We ran ωB97M-V//ωB97X-D3(BJ) on dissociative electron attachment to gas-phase SnF2Br yielding SnFBr⁻ + F (remark: not checked against measurements) and found that its 0 K thermochemical threshold energy is 1.40 eV. When the gas-phase ion-pair dissociation e⁻ + RhF6 → RhF5⁺ + F⁻ + e⁻ is calculated with PBE0-D3(BJ)//ωB97X-D3(BJ) (remark: not checked against measurements), the 0 K thermochemical threshold energy is 11.30 eV. When the gas-phase ion-pair dissociation e⁻ + GeHF2Cl → GeF2Cl⁺ + H⁻ + e⁻ is calculated with r2SCAN-D4//ωB97X-D3(BJ) (remark: not checked against measurements), the 0 K thermochemical threshold energy is 12.18 eV. We ran r2SCAN-D4//ωB97X-D3(BJ) on the gas-phase dissociative ionization e⁻ + SiMeEt → SiEt⁺ + CH3 + 2 e⁻ (remark: not checked against measurements) and found that its 0 K thermochemical threshold energy is 9.78 eV. We ran r2SCAN-D4//ωB97X-D3(BJ) on the gas-phase ion-pair formation e⁻ + Sn(iPr)(NMe2)3 → Sn(NMe2)3⁻ + iPr⁺ + e⁻ (remark: not checked against measurements) and found that its 0 K thermochemical threshold energy is 7.17 eV. We ran ωB97M-V//ωB97X-D3(BJ) on the gas-phase dissociative ionization e⁻ + Ru(allyl)I(CO)2 → Ru(allyl)I(CO) + CO⁺ + 2 e⁻ (remark: not checked against measurements) and found that its 0 K thermochemical threshold energy is 15.46 eV. We ran ωB97M-V//ωB97X-D3(BJ) on the gas-phase dissociative ionization e⁻ + SnCl3(NHMe) → SnCl2(NHMe) + Cl⁺ + 2 e⁻ (remark: not checked against measurements) and found that its 0 K thermochemical threshold energy is 16.54 eV. When the gas-phase dissociative electron attachment e⁻ + SiMeBr2 → SiMeBr⁻ + Br is calculated with B2GP-PLYP-D3(BJ)//ωB97X-D3(BJ) (remark: not checked against measurements), the 0 K thermochemical threshold energy is 1.73 eV. We ran B2GP-PLYP-D3(BJ)//ωB97X-D3(BJ) on the gas-phase dissociative ionization e⁻ + SiBr(NMe2)2 → Si(NMe2)2⁺ + Br + 2 e⁻ (remark: not checked against measurements) and found that its 0 K thermochemical threshold energy is 9.62 eV. When the gas-phase dissociative ionization e⁻ + SiHFClI → SiFClI + H⁺ + 2 e⁻ is calculated with ωB97M-V//ωB97X-D3(BJ) (remark: not checked against measurements), the 0 K thermochemical threshold energy is 17.33 eV. We ran r2SCAN-D4//ωB97X-D3(BJ) on the gas-phase ion-pair formation e⁻ + CFBr3 → CFBr2⁺ + Br⁻ + e⁻ (remark: not checked against measurements) and found that its 0 K thermochemical threshold energy is 7.08 eV. When the gas-phase dissociative electron attachment e⁻ + P(iPr)Cl2 → PCl2 + iPr⁻ is calculated with r2SCAN-D4//ωB97X-D3(BJ) (remark: not checked against measurements), the 0 K thermochemical threshold energy is 2.89 eV.